compound  symmetry  system  functional  remark  result
alpha-quartz SiO2  P3221  Cu on Si's site, net spin 2 μB at charge -1 and 1 μB at charge -2  DD-r²SCAN  -  total mass-weighted distortion ΔQ (-1/-2) 2.51 amu^½ Å; max. atomic displacement, -1/-2 0.24 angstrom
IGZO (InGaZnO4)  P2/m  phosphorus incorporated on the oxygen sublattice, ordered-cation model, O site with local environment Ga×2, Zn×2, mean 2.03 Å, N↑ − N↓ equivalent to 1 μB at q = +2 and 0 μB at q = +1  HISS  one charge is never the lowest (negative U)  total mass-weighted distortion ΔQ (+2/+1) 3.40 amu^½ Å; max. atomic displacement, +2/+1 0.16 angstrom
diamond cubic Si  Fd-3m  interstitial Nb, net spin 2 μB at charge +1 and 1 μB at charge 0  DD-r²SCAN  -  total mass-weighted distortion ΔQ (+1/0) 1.03 amu^½ Å; max. atomic displacement, +1/0 0.07 angstrom
β-silicon nitride  -  pair made of carbon incorporated on the silicon sublattice and a hydrogen interstitial, μ_tot(q = 0) = 1 μB, μ_tot(q = -1) = 0 μB, q = -1 in a metastable atomic configuration  DD-r²SCAN  one charge is never the lowest (negative U); it has rearranged away from the named sites  total mass-weighted distortion ΔQ (0/-1) 1.48 amu^½ Å; max. atomic displacement, 0/-1 0.36 angstrom
baddeleyite-type hafnium oxide  -  gold incorporated on the hafnium sublattice, overall spin moment 0 μB when the defect charge is -3, 1 μB when it is -4  r2SCAN meta-GGA  it has rearranged away from the named sites; one charge is never the lowest (negative U)  total mass-weighted distortion ΔQ (-3/-4) 6.89 amu^½ Å; max. atomic displacement, -3/-4 0.52 angstrom
4H-silicon carbide  -  carbon self-interstitial, overall spin moment 1 μB when the defect charge is -1, 0 μB when it is -2  DD-r²SCAN  -  total mass-weighted distortion ΔQ (-1/-2) 1.07 amu^½ Å; max. atomic displacement, -1/-2 0.12 angstrom
oxygen vacancy near the Si4O5N2/Si(001) interface  -  d = 1.3 Å from interface 2 into a-Si4O5N2, local coordination 2 × Si  HSE06 hybrid DFT  one site in one model; one charge is only metastable; this method missed its lab check; includes rebonding  mass-weighted distortion ΔQ (+1/0) 8.2 amu^½ Å
V_O defect in the interface region of a-HfO2 on a-In3GaZn2O8  -  at a depth of 5.0 Å in amorphous In3GaZn2O8 from interface 1, with 3 Ga and 1 Zn nearest neighbors  HSE06 hybrid DFT  one site in one model; one charge is only metastable; the glass itself may hold the carrier; the defect moves or rebonds away from this site; a lower structure may be missing; this method missed its lab check; includes rebonding  mass-weighted distortion ΔQ (+2/0) 10.4 amu^½ Å